Simulation summary

r2SCAN+rVV10 gives the reaction O-AlMe2* + MeNH2 → O-AlMe(NHMe)* + CH4 (co-reactant's ligand exchange; following O-H* + AlMe3 → O-AlMe2* + CH4; the grafted Al is bonded to one O and one OH of the surface) on (101)-oriented alpha-cristobalite SiO2 with a silanol number of 4.9 OH/nm2 (all single silanols) (cell area 1.63 nm²) (remark: this method missed its lab check on barriers) an energy barrier relative to the adsorbed reactants of 0.85 eV, a transition-state energy relative to the separated reactants of -0.30 eV and an E_a,rev (from adsorbed products) of 0.28 eV.